formula; space group; system; functional; remark; result
cubic HfRh3B; Pm-3m; neutral vacancy on the B sublattice, 35-atom supercell; r2SCAN+rVV10; -; largest on-site spin moment 0.066 μ_B
NaFeS2O8; C2/m; -; LDA; not the ground state; largest on-site spin moment 4.143 μ_B
tetragonal FeBi2 (101) surface; I4/mcm; slab thickness = 6.5 Å; GGA-PBEsol; doubtful: the result may have an error that comes from the set-up or the analysis; largest on-site spin moment 2.462 μ_B
ErH2O2Cl; P21/m; -; GGA-PBEsol; -; largest on-site spin moment 2.880 μ_B
MnFeGe; Pmmn; (010) surface, 3.8 Å film; LDA; -; largest on-site spin moment 3.397 μ_B
L12 MnPd3; Pm-3m; (111) surface, 8.9 Å film; HSE; -; largest on-site spin moment 4.517 μ_B
Cs2MoOF5; -; (100) film, about 10 Å thick ({110} on the underlying cubic axes), with Cl for the outermost F; HSE; -; largest on-site spin moment 0.549 μ_B
monoclinic Mg3Nb2O8; C2/m; Cl-for-O substitution (next to 1 Nb), substitution level 1/16; GGA-PBEsol; doubtful: differences from other cells or methods may come from unequal k-meshes, smearings or other settings; largest on-site spin moment 0.227 μ_B
rhombohedral Ti4CrC2N3; R3m; S-for-N substitution (site 1 of 3), substitution level 1/12; HSE; -; largest on-site spin moment 2.580 μ_B
orthorhombic NbVO5; Pnma; Al-for-vanadium substitution, substitution level 1/4; r²SCAN; -; largest on-site spin moment 0.311 μ_B
orthorhombic CeCrS3; Pnma; -; GGA-PBEsol; -; largest on-site spin moment 2.573 μ_B
NaMnCl3; R-3; -; AM05; -; largest on-site spin moment 4.503 μ_B
monoclinic Ag2MnCr2S6 (010) surface; C2/m; slab thickness = 5.1 Å; PBEsol+SOC; -; "largest on-site spin moment 3.092 μ_B; magnitude of the largest atomic orbital magnetic moment 0.004 μ_B"
monoclinic Na2Li2NpO5; Cm; -; HSE12s; -; largest on-site spin moment 1.036 μ_B
CoAu3Ni3; Imm2; -; HISS; -; largest on-site spin moment 2.396 μ_B
monoclinic Mg2Sc2MnS6; C2/m; -; r²SCAN; -; largest on-site spin moment 4.443 μ_B
cubic MnZnGa4O8; F-43m; -; BEEF-vdW; -; "largest on-site spin moment 4.426 μ_B; ΔH_mix relative to ZnGa2O4 (Fd-3m) and MnGa2O4 (Fd-3m) 0.452 meV atom⁻¹"
rhombohedral BaVS2O8; R-3; -; GGA-PBEsol; -; largest on-site spin moment 2.365 μ_B
rutile VO2; P42/mnm; -; HISS; -; largest on-site spin moment 0.877 μ_B
orthorhombic MgFeAlO4; Imma; -; GGA-PBEsol; -; largest on-site spin moment 3.914 μ_B
tetragonal SrTiO3; I4/mcm; W substituting for Sr, 1 in 8; GGA-PBEsol; doubtful: differences from other cells or methods may come from unequal k-meshes, smearings or other settings; largest on-site spin moment 1.105 μ_B
RaRhF6; R-3m; (11-20) surface, 11.4 Å film; r²SCAN; -; largest on-site spin moment 0.650 μ_B
RbVBr3; -; (10-10) thin film, slab thickness of about 13 Å; r²SCAN; -; largest on-site spin moment 2.644 μ_B
monoclinic NiWO4 (001) surface; P2_1/c; slab thickness = 5.0 Å; HSEsol; -; largest on-site spin moment 1.711 μ_B